Calculated properties

V4Ga3FeLa8O24 [P-1] was studied in HSE06, where its average volume per atom equals 12.0 Å³ per atom.
Within r2SCAN, Sr3GeO5 [P4/ncc] is found to have an average volume per atom of 15.4 Å³ per atom.
Within DD-RSH-CAM with spin-orbit coupling, Pd2S3 (palladium sulfide) [Pmmn] is found to have a calculated DD-RSH-CAM minimum direct gap minus fundamental gap of 0.06 eV.
Within r2SCAN, the neutral Bi vacancy in BiAlS2 (bismuth aluminum sulfide) [P2/c] is found to have a total magnetic moment change ΔM upon vacancy formation of 0.00 μ_B.
Within r2SCAN, B37N35 [Pm] is found to have a magnetic moment of 0.00 μB per atom.
Within r2SCAN, the (1 1 0) surface plane of BeZnP4 (beryllium zinc phosphide) [P41] is found to have a surface energy per unit area of 0.94 J m⁻².
SrGa4O7 (strontium gallium oxide) [P63/m] was studied in r2SCAN, where its magnetic moment equals 0.00 μB per atom.
BaAgP [P63/mmc] was studied in r2SCAN, where its magnetic moment equals 0.00 μB per atom.
Within r2SCAN, Mg3Ti2H [Cmcm] is found to have an average volume per atom of 17.0 Å³ per atom.
Within HSE06+MBD-FI (on r2SCAN+rVV10's structures), NbPdTe5 [Cmcm] (scheme: MBD-FI, parts: layers) is found to have a HSE06+MBD-FI exfoliation energy of 24.1 meV Å⁻².
Within r2SCAN, Co2Ni5Si (cobalt nickel silicide) [P4/mmm] is found to have a magnetic moment of 0.76 μB per atom.
Within r2SCAN+rVV10, TlV3O8 (thallium vanadium oxide) [P2/c] is found to have a modulus of rigidity (G) of 19 GPa and an E of 48 GPa.